| Crystal | Space group | Case | Theory | Electrical resistivity at 300 K [uOhm cm] |
|---|---|---|---|---|
| vanadium gallium carbide V2GaC | No. 160 | with the lattice vectors of Ta2GaC | r2SCAN meta-GGA | 50 |
| lanthanum zinc silicide LaZnSi | No. 74 | - | DFT (PBEsol) | 40 |
| Lu-Zr-Al compound LuZr3Al8 | No. 156 | - | DFT (PBEsol) | 34 |
| hafnium tantalum vanadium silicide HfTaVSi6 | No. 3 | - | DFT (PBEsol) | 18 |
| barium zinc tin silicide BaZnSnSi2 | No. 119 | - | DFT (PBEsol) | 38 |
| Nb4TaCN4 | No. 187 | - | DFT (PBEsol) | 21 |
| zirconium platinum silicide Zr2PtSi2 | No. 71 | - | r2SCAN meta-GGA | 21 |
| Pt-Rh compound PtRh3 | No. 65 | - | DFT (PBEsol) | 6 |
| La-Au-Pd compound LaAu4Pd | No. 216 | - | DFT (PBEsol) | 37 |
| TiZrV2N4 | P3m1 | on the lattice of TiNbV2N4 | r2SCAN meta-GGA | 62 |
| Mg2V4CN | No. 164 | - | r2SCAN meta-GGA | 47 |
| Ni-Zn-Al compound Ni5ZnAl2 | No. 65 | - | DFT (PBEsol) | 12 |
| Ti-Ta-Ru compound TiTaRu2 | No. 63 | - | DFT (PBEsol) | 39 |
| Li-Zr-In compound LiZrIn6 | No. 123 | - | DFT (PBEsol) | 25 |
| strontium copper germanide SrCu2Ge | No. 166 | with the lattice vectors of SrCu2Sn | r2SCAN meta-GGA | 37 |
| palladium nickel silicide PdNi3Si4 | No. 38 | (100)-plane biaxial strain: -1% | r2SCAN meta-GGA | 12 |